Calculated properties

| formula | space group | system | functional | remark | result |
|---|---|---|---|---|---|
| aqueous-phase scission of the silicon–oxygen bond in Si(OH)F₂-OSiH₃ (a molecular model for SiO₂) by the OH⁻ ion | - | 2 additional explicit H₂O, etchant at 1 mol L⁻¹, associative reaction path | LC-ωPBE-D3(BJ)/SMD//B3LYP-D4 | this method missed its lab check; the change with temperature is unreliable | log10 k (Eyring, per bond, k in s⁻¹, 80 °C, 1 M etchant) 4.6 |
| a-In–Ga–Zn–O with cation ratio In:Ga:Zn = 1:3:6 | - | O atom (bonded to 1 In and 2 Zn; 2.88 Å from the defect) at an O vacancy holding two H (charge +2; as one H on metal and a hydroxyl; the missing O was bonded to 4 Zn; nearest metals Zn at 1.8 Å, Zn at 2.1 Å, Zn at 2.7 Å, Zn at 2.9 Å and Ga at 3.5 Å) | HSE06 on r²SCAN geometries | such values missed their lab check; a learned potential made the glass | oxygen-17 quadrupolar coupling C_Q 5.05 MHz |
| a bilayer of SnSSe (S-Sn-Se from the bottom) on ZrS2 in AbC AbC stacking | - | sites lettered from the bottom, anions in capitals, strained to a common lattice | r²SCAN+rVV10 | not checked against measurements | d_int (distance between the layers' facing atomic planes) 3.004 Å; ΔV (top vacuum − bottom vacuum) 270.4 mV; interlayer C-mode frequency (rigid-layer approximation) 18.7 cm-1; layer-breathing phonon frequency with the layers treated as rigid 34.0 cm-1; electron transfer from the bottom layer to the top layer 1.26 ×10¹² cm⁻² |
| amorphous indium gallium oxide with an atomic In:Ga ratio of 1:5 | - | O atom (bonded to 1 In and 2 Ga at 1.83 to 2.07 Å), no defects, quench #3 | r²SCAN with semicore states | such values missed their lab check; a learned potential made the glass | oxygen-17 quadrupolar coupling C_Q 6.00 MHz |
| WO₃ (tungsten(VI) oxide) | P2₁/c | N at an interstitial site (Nᵢ) | r²SCAN with HSE06 band edges | a lower state may be missing; a charge may not be stable; the host's gap is unsure | (+3/+1) defect level above the top of the valence band 2.12 eV; (+3/+1) defect level below the bottom of the conduction band 0.99 eV |
| an extra Rh atom in amorphous Hf2Si2O5N2 | - | charge +3, Fermi level at mid-gap, mean over cells' lowest sites | DFT (r2SCAN) | not checked against measurements; a learned potential made the glass; charge or spin leaves the guest in some cells | dissolution energy relative to bulk Rh 3.77 eV; formation energy with μ_Rh set to the energy of an isolated Rh atom -1.64 eV |
| rhombohedral LAO | R3̄c | N–vacancy defect pair (N_O–V_La), charge +1, C1 symmetry, local vibrational mode: the 2nd highest of 2 found about its light atoms, an asymmetric O-N-O stretch | DFT (r2SCAN) | its lab check passed, but had no case like this | Δω_harm (¹⁴N → ¹⁵N at the defect N) -13.6 cm-1 |
| second intermediate in the aqueous cleavage of the Si-O bond of Si(OH)F2-OH by two HF | - | 3 further explicit waters, etchant at 1 mol/L, its parts already together, associative path; at this point: adduct | ωB97M-V/SMD//B3LYP-D4 | - | Wiberg bond index of the Si–O bond to the leaving group 0.44; IAO charge on the central Si atom 2.04 e; q_IAO(leaving O) -0.72 e |
| reactant complex (RC) of the gas-phase abstraction reaction Ta(N(CH₃)₂)5 + OH → Ta(CH₃NCH₂)(N(CH₃)₂)4 + H₂O | - | 2S+1 = 2 | ωB97M-V//ωB97X-D3(BJ) | not checked against measurements | ΔH_298 with respect to the isolated reactants -215.8 kJ/mol |
| amorphous In-Ga oxide (In:Ga = 1:2) | - | Ga atom (bonded to 5 O; 3.18 Å from the defect) at interstitial H (charge -1; as H on metal; nearest metals Ga at 1.6 Å, Ga at 2.0 Å, Ga at 2.9 Å, Ga at 3.0 Å and In at 3.1 Å) | DFT (r2SCAN) | such values missed their lab check; a learned potential made the glass; usually not the lowest form at this charge; the sign means little, as η is near 1 | NQCC C_Q for Ga-71 -9.4 MHz; quadrupolar asymmetry parameter η_Q 0.98 |
| amorphous gallium zinc oxide with an atomic Ga:Zn ratio of 1:5 | - | Ga atom (bonded to 4 O; 3.21 Å from the defect) at an O vacancy with one H 2.1 Å away (charge -1; as H on metal; the missing O was bonded to 1 Ga and 2 Zn; the metals nearest to the vacant site are Ga at 1.4 Å, Zn at 1.7 Å, Zn at 1.7 Å, Zn at 2.9 Å and Ga at 3.2 Å) | HSE06 on r²SCAN geometries | such values missed their lab check; a learned potential made the glass; metals trap two of the electrons, and in HSE06 such forms are almost never as stable as charge +1 | NQCC C_Q for Ga-71 12.9 MHz |
| aqueous cleavage of the Si-O bond of Si(OH)3-OH by water (helped by F⁻) | - | 3 additional explicit H₂O, etchant at 1 mol L⁻¹, associative reaction path | ωB97M-V/C-PCM//B3LYP-D4 | this method missed its lab check | maximum Gibbs energy rise from the reactants or any minimum to a later transition state at 25 °C 81.1 kJ/mol; log10 k (Eyring, per bond, k in s⁻¹, 25 °C, 1 M etchant) -1.4 |
| a Si dangling bond (backed by two C and one O) near the interface of SiO2 on 3C-SiC(001) | - | 0.7 Å into the 3C-SiC from interface 1 | hybrid DFT (HSE06) | one site in one model; one charge is only metastable; this method failed its lab check | transition level above valence band of 3C-SiC (0/-1) 2.89 eV; transition level below conduction band of 3C-SiC (0/-1) -0.67 eV; 0/-1 CTL referenced to the VBM of amorphous SiO₂ 5.02 eV; (0/-1) charge transition level below the CBM of amorphous SiO₂ 2.45 eV |
| hydroxylated rutile SnO₂(110) with terminal OH at 4.7 nm⁻² and bridging OH at 4.7 nm⁻² | - | reaction O-H* + Sn(OMe)4 → O-Sn(OMe)3* + MeOH (first ligand exchange), 1.29 nm² slab cell | HSE06-D3(BJ)//r²SCAN+rVV10 | not checked against measurements; sensitive to the slab's thickness | reaction energy for the lowest-energy site found, between separated reactants and separated products -1.26 eV |
| Mo | Im-3m | cleavage through a sheet of Ge on Mo sites in the (100) plane, 2.52 Ge per nm² or 1 per 4 primitive cells of the plane, neutral cell, cut between atomic planes 1.58 Å apart | PBEsol on rescaled r²SCAN geometries | not checked against measurements; may be of another magnetic state | ideal work of separation to form two relaxed surfaces 6.28 J/m2 |
| monoclinic HfO2 | P21/c | Al on Hf's site next to Ta on Hf's site, charge -1, spin 1/2, about C1 symmetry, nucleus: Hf with 7 O at 2.04 to 2.27 Å, 3.45 Å from the atom with the most spin | hybrid DFT (HSE06) | hardly checked against measurements for such a metal; the isotropic part lacks core polarization | isotropic hyperfine coupling constant of ¹⁷⁷Hf 7.23 MHz; axial part (A∥ − A_iso)/2 of the ¹⁷⁷Hf hyperfine tensor 0.26 MHz |
| CH3NH adsorbed on Mo/Si-terminated tetragonal MoSi2(110) | - | - | r²SCAN+rVV10//rev-vdW-DF2 | the same calculation in rev-vdW-DF2 missed its lab check | formation energy E_f with respect to gaseous CH₄, NH₃ and H₂ 0.16 eV |
| individual Ni atom on the (100) surface of Ta | - | - | transition-state theory on PBEsol with r²SCAN+rVV10's prefactor | the same calculation in r2SCAN+rVV10 missed its lab check on barriers; the prefactor is assumed, and may be tenfold off | per-path rate constant for adatom exchange with a surface atom at 25 °C 4.8e-18 s⁻¹; per-path rate constant for adatom exchange with a surface atom at 100 °C 4.8e-12 s⁻¹; per-path rate constant for adatom exchange with a surface atom at 250 °C 3.3e-05 s⁻¹; per-path rate constant for adatom exchange with a surface atom at 400 °C 0.21 s⁻¹ |
| gas-phase dissociation Rh(CO)(PMe3) → Rh(CO) + PMe3 | - | - | CCSD(T)//ωB97X-D3(BJ) | not checked against measurements | BDE at 0 K 1.91 eV |
| Mg,Nb-codoped polar orthorhombic Hf₀.₅Zr₀.₅O₂ (Pca2₁) with 6.25% Mg and 12.5% Nb on the cation sites | - | zero external stress, random alloy modelled by one Hf₁₃Zr₁₃Nb₄Mg₂O₆₄ SQS | DFT (r2SCAN) | - | average low-frequency dielectric constant at constant strain 25.9; ε_aa(0) at fixed strain, a being the long axis 22.2; ε_b at fixed strain (static) 27.9; ε_c at fixed strain (static, polar axis) 27.6 |
| amorphous Ga-Zn oxide (Ga:Zn = 1:1) | - | Ga atom (bonded to 4 O; 3.45 Å from the defect) at an O vacancy (charge +2; the missing O was bonded to 1 Ga and 2 Zn; nearest metals Zn at 2.5 Å, Zn at 2.5 Å, Ga at 2.8 Å, Ga at 3.1 Å and Ga at 3.4 Å) | LAK on r²SCAN geometries | such values missed their lab check; a learned potential made the glass; includes a lasting rearrangement of the glass | NQCC C_Q for Ga-71 17.1 MHz |
| tetragonal perovskite BTO | - | O-site Si (Si_O), 1b site, CN = 2 (Ti), d_avg = 2.05 Å | DD-RSH-CAM | the perfect host is probably unstable at 0 K; a charge may not be stable | (+4/+2) defect level above the top of the valence band 3.61 eV; (+4/+2) defect level below the bottom of the conduction band 0.70 eV |
| gaseous Si(OMe)3(StBu) | - | name: (tert-butanethiolato)trimethoxysilane | G0W0@ωB97X-D3(BJ)//ωB97X-D3(BJ) | - | IE of occupied level 13, numbered from the top with degenerate levels merged 15.2 eV; IE of occupied level 14, numbered from the top with degenerate levels merged 15.4 eV; IE of occupied level 15, numbered from the top with degenerate levels merged 15.7 eV; IE of occupied level 16, numbered from the top with degenerate levels merged 15.9 eV; IE of occupied level 17, numbered from the top with degenerate levels merged 16.5 eV; IE of occupied level 18, numbered from the top with degenerate levels merged 17.6 eV |
| InMe3 adsorbed on bare WC(0001), ending in W | - | coverage 1.14 per nm², reacted: split into InCH3 (on W) and 2 × CH3 (on W), 2 In-C bonds opened | rev-vdW-DF2 | - | shortest bond from adsorbate In to surface W 2.66 Å |